Calculations on a regular Si-Si bond with added H and OH near the interface of SiO2 on Si0.5Ge0.5(001) strained to Si (d_int = 1.6 Å (in Si₀.₅Ge₀.₅, from interface #1)) with HISS (remark: one site in one model; one charge is only metastable; a lower structure may be missing; its rebonding leaves an atom further out short of a bond; its depth differs with its charge; the same calculation in HSE06 missed its lab check) yield an ε(+2/+1) − E_VBM, Si₀.₅Ge₀.₅ of -0.40 eV and an ε(+1/0) − E_VBM, Si₀.₅Ge₀.₅ of -0.47 eV.
Calculations on O_i near the HfO₂/SiO₂/Si₀.₅Ge₀.₅(001) interface (Si₀.₅Ge₀.₅ strained to Si) (0.1 Å into the amorphous SiO₂ from interface 1, the upper (001) face of Si₀.₅Ge₀.₅, bound to 2 silicon atoms in charge 0 and 2 in charge -2) with TASK (remark: one site in one model; one charge is only metastable; the defect moves or rebonds away from this site; not converged with the cell's size; the same calculation in HSE06 missed its lab check) yield an ε(0/-1) − E_VBM, Si₀.₅Ge₀.₅ of 1.71 eV, an ε(0/-2) − E_VBM, Si₀.₅Ge₀.₅ of 1.27 eV and an ε(-1/-2) − E_VBM, Si₀.₅Ge₀.₅ of 0.83 eV.
With HSE06, we obtain for V_Si near the interface of a pseudomorphic Si₀.₅Ge₀.₅ epilayer on Si(001) (Δz = 7.5 Å into Si from interface 1, site with coordination 4 (all Si)) (remark: one site in one model; one charge is only metastable; this method missed its lab check) an ε(+2/+1) − E_VBM, Si₀.₅Ge₀.₅ of -0.41 eV, an energy from the +2/+1 defect transition level up to the Si₀.₅Ge₀.₅ CBM of 1.15 eV, a (+2/+1) charge transition level above the Si VBM of 0.10 eV, an EC − Et (+2/+1, Si) of 1.02 eV, an ε(+1/0) − E_VBM, Si₀.₅Ge₀.₅ of -0.36 eV and an energy from the +1/0 defect transition level up to the Si₀.₅Ge₀.₅ CBM of 1.10 eV.